Formula & Space group & Case & Method & Remark & Theoretical energy band gap [eV] \\
\hline
tetragonal TiV$_{5}$W$_{2}$ & I4/mmm & - & r2SCAN-L & - & 0.0 \\
monoclinic ZnCdHg$_{4}$S$_{2}$Se$_{4}$ & Cm & (100)-plane biaxial strain: +4.5%, cell clamped out of plane & DFT (PBEsol) & - & 0.0 \\
tetragonal ordered BeS$_{0.5}$Te$_{0.5}$ & I$\bar{4}$2d & - & DFT (r2SCAN) & - & 2.6 \\
W2Mo2SeTe7 & P3m1 & +1% uniaxial strain along [1-100] & r2SCANh & - & 0.8 \\
Ta4V5 & I4/mmm & on the lattice of Ta4Nb5 & LDA (VWN) & - & 0.0 \\
rhombohedral Ge$_{6}$SnTe$_{8}$ & R$\bar{3}$ & +1.5% shear deformation between [11$\bar{2}$0] and [0001] & r2SCAN+rVV10 & doubtful: the gap is so narrow that the bands may be crossed or inverted & 0.0 \\
C4H10F4SiS2 & P21/c & on the lattice of C4H10F4GeS2 & HSE06+D3 & - & 6.7 \\
trigonal PbAs$_{4}$Se$_{7}$ & P$\bar{3}$m1 & - & hybrid DFT (HSE06) & - & 0.7 \\
Sc2Rh4PbAl & P4/mmm & - & rev-vdW-DF2 & - & 0.0 \\
monoclinic Sc$_{2}$Bi$_{2}$Sb$_{2}$Se$_{9}$ & Cm & - & optB88-vdW & - & 0.9 \\
Ba2CN2Cl2 & C2/m & on the lattice of Eu2CN2Cl2 & DD-r2SCANH & - & 6.1 \\
TiRuP2O8 & Amm2 & - & hybrid DFT (HSE06) & - & 0.0 \\